With PBEsol, we obtain for NaNbO3 (space group R3m, rhombohedral) (uniaxial strain ∥ [0001]: +0.8%) a ΔE vs. the undeformed cell of 0.367 meV per atom and a uniaxial stress (tension positive) of 1.322 GPa.

With r2SCAN+rVV10, we obtain for Sn3Si7 (space group R3m) (-0.8% biaxial strain in the (0001) plane) a ΔE vs. the undeformed cell of 1.678 meV per atom and an average in-plane stress (σxx + σyy)/2 (tensile > 0) of -1.416 GPa.

With PET-MAD-S 1.6 (machine-learned potential), we obtain for Ta5N6 (space group P6_3/mcm, hexagonal) (biaxial ε∥ = -1%, (0001) plane) a ΔE vs. the undeformed cell of 3.519 meV per atom and an average in-plane stress (σxx + σyy)/2 (tensile > 0) of -5.177 GPa.

With PBEsol+U, we obtain for tetragonal perovskite BaTiO3 (+1% biaxial (001) strain at constant perpendicular cell length) a ΔE vs. the undeformed cell of 3.011 meV per atom and an average in-plane stress (σxx + σyy)/2 (tensile > 0) of 3.837 GPa.

With rigid-ion Morse (force field), we obtain for TiSiO4 (space group P2) (+3% biaxial strain in the (100) plane) a ΔE vs. the undeformed cell of 5.027 meV per atom and an average in-plane stress (σxx + σyy)/2 (tensile > 0) of 1.710 GPa.

With PET-OMat-S+D3(BJ) (machine-learned potential), we obtain for La3ReO8 (space group Cmcm) (+2.25% shear strain between [010] and [100]) a ΔE vs. the undeformed cell of 1.558 meV per atom and a shear stress of 1.594 GPa.

With PET-OMAD-S (machine-learned potential), we obtain for a nanosheet of ordered W0.5Mo0.5S1.5Se0.5 (uniaxial strain of +1.6% in the sheet plane, transverse to the shortest primitive vector, no Poisson relaxation) a ΔE vs. the undeformed cell of 2.919 meV per atom and a uniaxial stress as force per unit width (positive for tension) of 1.982 N/m.

With PET-MAD-S 1.6 (machine-learned potential), we obtain for CsKClI (space group R3m) (+1.12% shear strain between [1-100] and [0001]) a ΔE vs. the undeformed cell of 0.186 meV per atom and a shear stress of 0.119 GPa.

Calculations on ZrV4N5 (space group Immm) (+1.2% uniaxial strain along [100]) with PBEsol (remark: doubtful) yield a ΔE vs. the undeformed cell of 1.616 meV per atom.

With MACE-MPA-0+D3(BJ) (machine-learned potential), we obtain for ordered MgGa0.5Al1.5O4 (space group Cm, monoclinic) (uniaxial strain ∥ [010]: -1.2%) a ΔE vs. the undeformed cell of 0.618 meV per atom and a uniaxial stress (tension positive) of -1.641 GPa.

With PBE, we obtain for a nanosheet of AsSbSTe2 (in-plane strain: +1%, biaxial) a ΔE vs. the undeformed cell of 1.743 meV per atom and an average in-plane stress σ2D (+ tensile, − compressive) of 0.927 N/m.

Calculations on NiSi (space group Pmmn, orthorhombic) (uniaxial strain ∥ [010]: +1.5%) with PET-OMat-S (machine-learned potential) yield a ΔE vs. the undeformed cell of 0.690 meV per atom and a uniaxial stress (tension positive) of 1.372 GPa.

With PBEsol, we obtain for Li4NbO4 (space group I4/m, tetragonal) (biaxial ε∥ = +1.5%, (001) plane) a ΔE vs. the undeformed cell of 2.005 meV per atom and an average in-plane stress (σxx + σyy)/2 (tensile > 0) of 2.122 GPa.

Calculations on GaCl2 (space group Pnna, orthorhombic) (+3% biaxial (001) strain at constant perpendicular cell length) with PET-OMat-S (machine-learned potential) yield a ΔE vs. the undeformed cell of 1.129 meV per atom and an average in-plane stress (σxx + σyy)/2 (tensile > 0) of 0.157 GPa.

Calculations on zinc-blende GaAs (space group F-43m, cubic) (biaxial ε∥ = -2.4%, (001) plane) with PBE yield a ΔE vs. the undeformed cell of 9.960 meV per atom and an average in-plane stress (σxx + σyy)/2 (tensile > 0) of -2.792 GPa.